Computed values

VCuLi₂O₄ (Pna2₁, No. 33) by r²SCAN+U -> mass per unit volume 3.69 g cm⁻³, energy relative to the most stable decomposition products 23 meV/atom
RuTi₂InO₅ (P2₁/c, No. 14) by r²SCAN+U -> mass per unit volume 6.04 g cm⁻³, energy relative to the most stable decomposition products 98 meV/atom, DOS at the Fermi level 0.13 per eV per atom
MoSnN₂ (Pmn2₁, No. 31) by r²SCAN+rVV10 -> mass per unit volume 7.32 g cm⁻³, energy relative to the most stable decomposition products 104 meV/atom, cohesive energy E_c 5.03 eV/atom, DOS at the Fermi level 0.23 per eV per atom
VPd₂LaO₆ (Pnma, No. 62) by DFT-r2SCAN -> mass per unit volume 5.78 g cm⁻³, energy relative to the most stable decomposition products 197 meV/atom, cohesive energy E_c 5.39 eV/atom
VAl₂O₄ (Pmmn, No. 59) by r²SCAN+U -> mass per unit volume 4.18 g cm⁻³, energy relative to the most stable decomposition products 41 meV/atom
CoInIrS4 (C2/m) by r²SCAN+rVV10 -> mass per unit volume 6.61 g cm⁻³, energy relative to the most stable decomposition products 156 meV/atom, cohesive energy E_c 4.38 eV/atom
Rh3V2O10 (P42/mnm) by DFT-r2SCAN -> mass per unit volume 6.23 g cm⁻³, energy relative to the most stable decomposition products 19 meV/atom, cohesive energy E_c 5.26 eV/atom, DOS at the Fermi level 0.04 per eV per atom
Cu₄PSe₈ (P2/c, No. 13), spin-paired calculation by r²SCAN+rVV10 -> mass per unit volume 5.29 g cm⁻³, cohesive energy E_c 3.32 eV/atom, DOS at the Fermi level 0.511 per eV per atom
GaY₂P₃ (Pnma, No. 62) by r²SCAN+rVV10 -> mass per unit volume 4.37 g cm⁻³, energy relative to the most stable decomposition products 206 meV/atom, cohesive energy E_c 4.95 eV/atom, DOS at the Fermi level 0.02 per eV per atom
Cr4GaGeC2 (P-6m2) by DFT-r2SCAN -> mass per unit volume 6.54 g cm⁻³, energy relative to the most stable decomposition products 3 meV/atom, cohesive energy E_c 4.56 eV/atom, DOS at the Fermi level 0.53 per eV per atom
GaCrGeS5 (P1) by r²SCAN+rVV10 -> mass per unit volume 3.54 g cm⁻³, energy relative to the most stable decomposition products 18 meV/atom, cohesive energy E_c 4.00 eV/atom
GaCuMn₂ (Fm-3m, No. 225) by DFT-r2SCAN -> mass per unit volume 7.37 g cm⁻³, energy relative to the most stable decomposition products 46 meV/atom, cohesive energy E_c 3.44 eV/atom, DOS at the Fermi level 0.43 per eV per atom